Within r²SCAN, RuLaCs$_{2}$O$_{6}$ (I4/mmm, no. 139) is found to have a unit-cell parameter a of 6.130 angstrom, a unit-cell parameter c of 8.667 angstrom, a ρ of 6.137 g/cm³, a mean nearest-neighbor separation of 2.187 angstrom and an avg. distance from Cs to its 12 NNs of 3.077 angstrom. Within r²SCAN, a N$_{\mathrm{O}}$ center in cubic ReO$_{3}$ (Pm-3m, no. 221) (4.17% N doping) is found to have a unit-cell parameter a of 3.749 angstrom, a mean distance between the dopant and its 2 nearest neighbours of 1.834 angstrom and a volumetric strain based on volume per atom of 0.266 %. Within r²SCAN, Au$_{4}$NiMg$_{2}$ (I4/mmm, no. 139) is found to have a unit-cell parameter a of 5.587 angstrom and a unit-cell parameter c of 7.760 angstrom. Within r²SCAN, C substituting for N in W3Ni2N (P4132) (1 in 4) is found to have a unit-cell parameter a of 6.635 angstrom, a mean distance between the dopant and its 6 nearest neighbours of 2.086 angstrom and a volumetric strain based on volume per atom of 0.458 %. Within r²SCAN, Hg$_{2}$BeTe$_{3}$ (Cm, no. 8) is found to have a unit-cell parameter a of 7.644 angstrom, a lattice constant b of 13.20 angstrom and a unit-cell parameter c of 7.232 angstrom. Within r²SCAN, Pt substituting for Ni in Ba3Ni2O6 (I4/mmm) (1 in 8) is found to have a unit-cell parameter a of 3.920 angstrom, a unit-cell parameter c of 21.64 angstrom, a mean distance between the dopant and its 5 nearest neighbours of 2.040 angstrom and a volumetric strain based on volume per atom of 1.262 %. Within r²SCAN, a N dopant on an O site (site 1 of 4) in LaCrO4 (P2_1/c) (1 in 16) is found to have a unit-cell parameter a of 6.661 angstrom, a lattice constant b of 7.254 angstrom, a unit-cell parameter c of 8.386 angstrom, a mean separation between the doped site and its nearest neighbour (NN) of 1.602 angstrom and a volumetric strain based on volume per atom of 0.330 %. A Si$_{\mathrm{Sb}}$ center (site 2 of 3) in ordered GaP$_{0.25}$Sb$_{0.75}$ (R3m, no. 160) (sublattice concentration 1/12) was studied in r²SCAN, where its unit-cell parameter a equals 4.184 angstrom, its unit-cell parameter c equals 41.31 angstrom, its mean distance between the dopant and its 4 nearest neighbours equals 2.401 angstrom and its volumetric strain based on volume per atom equals -2.017 %.